Crystal & Symmetry & Case & Functional & Remark & E$_{f}$(q = +1, E$_{F}$ = E$_{VBM}$) [eV] & E$_{f}$(q = -1, E$_{F}$ = E$_{VBM}$) [eV] \\
\hline
cadmium beryllium sulfide CdBeS$_{2}$ & I$\bar{4}$2d, #122 & point defect Cl$_{\mathrm{S}}$, in the growth limit that most favours this defect & r2SCAN with HSE06 band edges & further charges may be stable & -1.32 & 4.91 \\